DFT results

When ordered Cs0.5Rb0.5CdSb0.5As0.5 (P1, no. 1) is calculated with LDA, the mean density of states in a window of roughly ±0.4 eV centred on EF is 0.105 states/eV per atom.
When MoPt6Pd (P4/mmm, no. 123) is calculated with GGA-PBEsol, the mean density of states in a window of roughly ±0.4 eV centred on EF is 1.021 states/eV per atom.
We ran r²SCAN on ordered Sr0.5Ca1.5RhAgN (Fmmm, no. 69) and found that its mean density of states in a window of roughly ±0.4 eV centred on EF is 0.367 states/eV per atom, its Voigt–Reuss–Hill shear modulus is 40.09 GPa, its Young's modulus (Voigt–Reuss–Hill average) is 102.6 GPa, its mixing energy relative to Ca2RhAgN and Sr2RhAgN in the P4/mmm structure is 12.51 meV per atom, its Poisson's ratio νH in the Hill approximation is 0.280 and its isotropic aggregate VP is 4.888 km s⁻¹.
We ran MS-B86bl on the neutral cesium self-interstitial in Cs2HgF6 (Fm-3m, no. 225) (36-atom cell) and found that its mean density of states in a window of roughly ±0.4 eV centred on EF is 0.552 states/eV per atom.
We ran HSE on Ru substituting for Rh (site 1 of 3) in Sr2LaRh4Sb3 (C222) (1 in 12) and found that its mean density of states in a window of roughly ±0.4 eV centred on EF is 0.430 states/eV per atom.
We ran r²SCAN-L on a neutral missing lead atom in Zr5Pb3O (P63/mcm, no. 193) (36-atom cell) and found that its mean density of states in a window of roughly ±0.4 eV centred on EF is 0.628 states/eV per atom.
When Ni substituting for Ti in MgTi2O4 (Fd-3m) (25% Ni) is calculated with LDA, the mean density of states in a window of roughly ±0.4 eV centred on EF is 0.534 states/eV per atom, the spin polarization near EF is -25.11 %, the net μ_spin per cell is 1.571 Bohr magnetons and the largest single-site spin moment (m_max) is 1.314 Bohr magnetons.
When a neutral missing sulfur atom in Nb4B2SnS (P-6m2, no. 187) (32-atom cell) is calculated with r²SCAN+D3(BJ), the mean density of states in a window of roughly ±0.4 eV centred on EF is 0.432 states/eV per atom.
When a neutral missing hafnium atom (site 4 of 4) in ordered Hf0.8Ti0.2S0.8Se1.2 (P3m1, no. 156) (45-atom cell) is calculated with rVV10, the mean density of states in a window of roughly ±0.4 eV centred on EF is 0.273 states/eV per atom.
When a neutral missing indium atom in Ni3InSnS2 (R-3m, no. 166) (28-atom cell) is calculated with HSE, the mean density of states in a window of roughly ±0.4 eV centred on EF is 0.315 states/eV per atom.
When an oxygen substitutional on nitrogen in ordered Hf1.5Zr1.5C2N (P-3m1, no. 164) (1 in 6) is calculated with LDA, the mean density of states in a window of roughly ±0.4 eV centred on EF is 0.200 states/eV per atom.
When CuGa4Al (I4/mcm, no. 140) is calculated with BEEF-vdW, the mean density of states in a window of roughly ±0.4 eV centred on EF is 0.311 states/eV per atom.
When Ge substituting for Ga in LaZn5Ga2 (Immm) (1 in 8) is calculated with HSE, the mean density of states in a window of roughly ±0.4 eV centred on EF is 0.222 states/eV per atom.
We ran optPBE-vdW on TaVCr4Mo2 (P-4m2, no. 115) and found that its mean density of states in a window of roughly ±0.4 eV centred on EF is 0.655 states/eV per atom.
When a neutral missing yttrium atom (site 2 of 2) in CaY2HfP4 (P2/m, no. 10) (32-atom cell) is calculated with HISS, the mean density of states in a window of roughly ±0.4 eV centred on EF is 0.280 states/eV per atom.
When a cadmium substitutional on gallium (12-fold site) in YGa3 (R-3m, no. 166) (1 in 36) is calculated with HSE, the mean density of states in a window of roughly ±0.4 eV centred on EF is 0.270 states/eV per atom.